DFT results

| Formula | Symmetry | Case | Method | Result |
|---|---|---|---|---|
| In7P5As2 | R3m | - | GGA-PBEsol | lowest q = 0 optical phonon frequency ν_opt (minus sign if imaginary) 27.54 1/cm; average lattice thermal conductivity at 300 K 23.00 W/(m K); κL (⊥ c, 300 K) 24.63 W/(m K); κL,c(300 K) 19.73 W/(m K); mean κ_lat of the monoisotopic crystal at T = 300 K 23.08 W/(m K) |
| CaO | - | strained +1.5% in shear between [110] and [001] | GGA-PBEsol | lowest q = 0 optical phonon frequency ν_opt (minus sign if imaginary) 273.1 1/cm |